Simulation summary

At the PET-OMat-S (machine-learned potential) level, Y2Fe2Ga (space group P2/m) shows an incompressibility of 79 GPa. According to DFT (PBEsol), AgCuIn2Bi2 (space group F222) has an incompressibility of 66 GPa. At the DFT (PBEsol) level, TaSnSe2 (space group P-6m2) shows an incompressibility of 70 GPa. At the DFT (PBEsol) level, LaNi2In (space group P63/mmc) shows an incompressibility of 74 GPa. According to PET-OMat-S (machine-learned potential), stannite-type Cu₂HgGeTe₄ has an incompressibility of 46 GPa. According to DFT (PBEsol), HfNbInC (space group P3̄m1, No. 164) has an incompressibility of 156 GPa. According to DFT (PBEsol), LiBa₂RuO₆ (space group Fm3̄m, No. 225) (remark: doubtful) has an incompressibility of 97 GPa. According to DFT (PBEsol), Ca₃Ga₄Al₂ (space group C2/m, No. 12) has an incompressibility of 51 GPa. At the PET-OMat-S (machine-learned potential) level, TaNb₃Ru₅Co (space group Cm, No. 8) shows an incompressibility of 237 GPa. According to SevenNet-l3i5 (machine-learned potential), Ti₂Nb₃Ru₅ (space group C2/m, No. 12) has an incompressibility of 226 GPa. At the DFT (PBEsol) level, CaPd₄Ga₆ (space group P6̄m2, No. 187) shows an incompressibility of 112 GPa. At the PET-MAD-S 1.6 (machine-learned potential) level, Ca₂AgGa₅ (space group Cmcm, No. 63) shows an incompressibility of 54 GPa. At the DFT (PBEsol) level, Bi₂InS₄I (space group C2/m, No. 12) shows an incompressibility of 26 GPa. At the EAM (force field) level, Pt₇Au₂ (space group P3̄1m, No. 162) shows an incompressibility of 199 GPa. At the DFT (r2SCAN) level, Sc₆CuSe₂ (space group P6̄2m, No. 189) shows an incompressibility of 80 GPa. According to DFT (r2SCAN), Ba₂NiSbO₆ (space group Fm3̄m, No. 225) has an incompressibility of 153 GPa. According to DFT (PBEsol), LaLuRh5B4 (space group Fmm2) has an incompressibility of 198 GPa. According to DFT (LDA), RbAuS₂ (space group P4/mbm, No. 127) has an incompressibility of 36 GPa. At the DFT (PBEsol) level, BeZnCuGaS4 (space group I-4) shows an incompressibility of 88 GPa. At the PET-OMat-S (machine-learned potential) level, Cr₂Ir₃Rh₉Pd₂ (space group Fmm2, No. 42) shows an incompressibility of 238 GPa. At the DFT (r2SCAN) level, BeHg2ZnSeTe3 (space group Pm) shows an incompressibility of 48 GPa. According to hybrid DFT (HSE06), CsAg₃Te₂ (space group C2/m, No. 12) has an incompressibility of 9 GPa. According to DFT (PBEsol), Ti2Pd2Ag (space group P4/mbm) has an incompressibility of 154 GPa. According to DFT (PBEsol), SrCo₂Sb₂ (space group I4/mmm, No. 139) has an incompressibility of 79 GPa. At the DFT (PBEsol) level, RbTlIn₂I₄ (space group P2/m, No. 10) shows an incompressibility of 16 GPa. According to DFT (PBEsol), RuIr2NiAl4 (space group P4mm) has an incompressibility of 220 GPa. According to SevenNet-l3i5 (machine-learned potential), V₈Ir (space group I4/mmm, No. 139) has an incompressibility of 186 GPa. At the DFT (PBEsol) level, Ag₄Zn₃ (space group I4/mmm, No. 139) shows an incompressibility of 114 GPa. At the MACE-MPA-0 (machine-learned potential) level, Sn3As2S6 (space group P-3) shows an incompressibility of 31 GPa. According to PET-OMAD-S (machine-learned potential), Sc₁₀Ga₃As₃ (space group P6̄2m, No. 189) has an incompressibility of 80 GPa. At the PET-MAD-S 1.6 (machine-learned potential) level, Ba2AuSi (space group R3m) shows an incompressibility of 18 GPa. At the MACE-MPA-0 (machine-learned potential) level, Sc₄Ni₆Sn₃Ge (space group Pm, No. 6) shows an incompressibility of 117 GPa.